Computed values

DFT-r2SCAN predicts that an isolated Sr impurity in Zr3N [R-3c, no. 167] has a solution energy of Sr relative to its pure element of 2.85 eV, a solution energy of Sr referenced to its chemical potential at saturation of 2.85 eV and a ΔV_rel(Sr) of 9.2 Å^3.
DFT-r2SCAN gives an isolated Sr impurity in Ta4Nb2C5 [C2/m, no. 12] a solution energy of Sr relative to its pure element of 2.92 eV, a solution energy of Sr referenced to its chemical potential at saturation of 2.92 eV and a ΔV_rel(Sr) of 9.8 Å^3.